A two-dimensional structure of Hf3Se4Te4Zr was studied in HSE06 (remark: doubtful: it includes the strain energy of another functional's geometry), where its energy of mixing from HfSeTe and ZrSeTe as such sheets equals -0.265 meV/atom.